When a neutral Cs vacancy in CsPdTe [C2/m] (36-atom cell, from the pure elements) is calculated with SevenNet-l3i5 (machine-learned potential), the energy of formation is 1.94 eV.
When neutral carbon at an interstitial site in HfZrCoSi2 [C2/m, monoclinic] (30-site supercell) is calculated with r²SCAN+rVV10, the DOS within ~0.4 eV of E_F is 0.511 states/eV per atom.
When Li3Tl12S2F13 [P1, triclinic] (dopants on nearby sites) is calculated with r2SCAN meta-GGA (remark: doubtful: the cells may differ in a second way, such as a distortion that only some of them made, so their differences needn't come from the stated change), the energy change ΔE on forming the pair from isolated defects is -3.296 eV.
We ran GGA-PBEsol on a (100)-oriented Ru2Rh3Pt4 surface [C2/m, monoclinic] (thickness t = 5.5 Å) and found that its surface energy γ is 3.06 J/m2.
When La4PtPd3 [Pmm2, orthorhombic] is calculated with SOGGA, the formation energy is -0.81 eV atom⁻¹.
When an arsenic dopant on an oxygen site (site 4 of 4) in SrGa4O7 [C2/c, monoclinic] (substituted fraction x = 1/14) is calculated with HSE06 hybrid DFT, the computed largest E_g near the Fermi energy is 1.486 eV, the computed E_LUMO − E_HOMO is 1.486 eV, the net magnetic moment of the simulation cell (spin only) is 1 μB and the largest atomic spin magnetic moment is 0.364 μB.
When a (11-20)-oriented TiNbMo2N4 surface [P-6m2, hexagonal] (thickness t = 4.3 Å) is calculated with BEEF-vdW, the work function is 3.99 eV.
When RuPt8 [I4/mmm, tetragonal] is calculated with r2SCAN meta-GGA, the formation energy is 0.02 eV atom⁻¹.
When a neutral magnesium-on-silver antisite in Mg3Y3Ag2Zn [P31m, trigonal] (27-site supercell) is calculated with AM05, the DOS within ~0.4 eV of E_F is 0.788 states/eV per atom.
We ran vdW-DF3-opt2 on Sc2CoAs [Amm2, orthorhombic] and found that its DOS within ~0.4 eV of E_F is 0.729 states/eV per atom.
When an arsenic dopant on a nitrogen site (next to 4 Al) in Ga2Al3N4P [I-4m2, tetragonal] (substituted fraction x = 1/20) is calculated with r²SCAN+D3(BJ)-ATM, the energy of substitution is 4.12 eV.
When a (110)-cut slab of SrTl (approximately 8 Å thick, with Mg on the outermost Sr sites) is calculated with MS1, the work function is 3.71 eV.
We ran WC on a gold dopant on a copper site (site 3 of 4) in Co3Cu4 [R3m, rhombohedral] (25% Au-doped) and found that its DOS within ~0.4 eV of E_F is 0.763 states/eV per atom, its spin polarization near E_F is -57.17 %, its net magnetic moment of the simulation cell (spin only) is 4.83 μB and its largest atomic spin magnetic moment is 1.621 μB.
When a neutral O vacancy (next to 1 Fe and 1 Ta) in K3Ta2FeO9 [P-3m1] (30-atom cell) is calculated with PBEsol0, the computed largest E_g near the Fermi energy is 2.412 eV, the computed E_LUMO − E_HOMO is 2.412 eV, the net magnetic moment of the simulation cell (spin only) is 8 μB and the largest atomic spin magnetic moment is 3.268 μB.
We ran AM05 on Lu2VBiO8 [I-4, tetragonal] and found that its computed VBM–CBM gap is 1.82 eV.
When a neutral nickel-site vacancy (10-fold site) in Ni3Si4 [P-1, triclinic] (35-site supercell) is calculated with r2SCAN meta-GGA, the DOS within ~0.4 eV of E_F is 0.318 states/eV per atom.
When a (110)-cut slab of Zr2NbAg (approximately 7 Å thick, with Au on the outermost Ag sites) is calculated with r2SCAN meta-GGA, the work function is 4.16 eV.
When a neutral Al interstitial in CaCuAl [I4/mmm] (30-atom cell, from the pure elements) is calculated with PET-OMat-S (machine-learned potential), the energy of formation is 0.55 eV.
When Zr3TaTe8 [R-3m, rhombohedral] is calculated with optPBE-vdW, the DOS within ~0.4 eV of E_F is 0.449 states/eV per atom.
When a neutral Te vacancy (site 1 of 3) in Cd8Se5Te3 [P3m1] (48-atom cell, from the pure elements) is calculated with GGA-PBEsol, the energy of formation is 2.22 eV.
When Cs2Zn2STe2 [C2/m, monoclinic] is calculated with HSE06 hybrid DFT, the computed VBM–CBM gap is 2.34 eV.
We ran r2SCAN meta-GGA on CaCu3Ge4O12 [Im-3, cubic] and found that its formation energy is -1.65 eV atom⁻¹.
We ran SCAN+rVV10 on a (11-20)-cut slab of Ta2VC2 (film thickness ~9 Å, plane indexed on the ordered lattice) and found that its work function is 3.69 eV.
When a neutral cobalt-site vacancy in FeCo2S4 [I41/amd, tetragonal] (28-site supercell) is calculated with HSE06 hybrid DFT, the DOS within ~0.4 eV of E_F is 0.267 states/eV per atom.
When Ca2Cu2Si [C2/c] is calculated with GGA-PBEsol, the lowest optical phonon frequency at Γ (imaginary shown as negative) is 101.0 cm^-1.
We ran GGA-PBEsol on a manganese dopant on a cobalt site in CoSnF6 [R-3, rhombohedral] (substituted fraction x = 1/4) and found that its energy of substitution is -2.04 eV.
We ran rMS-RPBEl on a (11-20)-oriented BaLaTe2 surface [R-3m, rhombohedral] (thickness t = 9.3 Å) and found that its work function is 2.37 eV.
When a neutral tin-site vacancy in AgGa6Sn [P4/mmm, tetragonal] (32-atom simulation cell, with respect to the elemental phases) is calculated with vdW-DF2 (remark: doubtful: it includes the strain energy of another functional's geometry), the energy of formation is -1.12 eV.
We ran HSE06 hybrid DFT on a (110)-cut slab of YAg2In (approximately 10 Å thick, with Au on the outermost Ag sites) and found that its computed VBM–CBM gap is 0.00 eV.
When a (100)-oriented PuOF surface [P4/nmm, tetragonal] (thickness t = 7.8 Å) is calculated with PBEsol+SOC, the total magnetic moment per atom is 1.56 μB per atom.
We ran GGA-PBEsol on a (100)-oriented FeRh2Pt surface [I-4m2, tetragonal] (thickness t = 7.6 Å) and found that its DOS within ~0.2 eV of E_F is 1.267 states/eV per atom, its spin polarization near E_F is -3.43 % and its largest atomic spin magnetic moment is 3.071 μB.
We ran r2SCAN meta-GGA on a (001)-cut slab of LaRhAl2 (approximately 11 Å thick, indexed in the ordered unit cell, with In on the outermost Al sites) and found that its DOS within ~0.2 eV of E_F is 0.672 states/eV per atom.